Simulation summary

We ran HSE06 on a neutral Ga-site vacancy (V_Ga) in tetragonal Ga2Ni2Ca (I4/mmm) (25 atoms/cell) and found that its N(E) within ~0.4 eV of EF is 0.415 states/eV per atom.

We ran SevenNet-l3i5 (machine-learned potential) on Ag substituting for Nb (Ag_Nb) in Cr3Si-type triniobium aluminide (1 out of 24) and found that its substitutional energy is 1.06 eV.

When Y substituting for U (Y_U) in cubic uranium trisilicide (USi3) (Pm-3m) (1 out of 8) is calculated with HISS, the N(E) within ~0.4 eV of EF is 0.392 states/eV per atom.

When tetragonal Pd5Rh(110) surface (P4/mmm) (7.7 Å thick film) is calculated with r2SCAN+SOC (remark: doubtful), the N(E) within ~0.2 eV of EF is 1.900 states/eV per atom.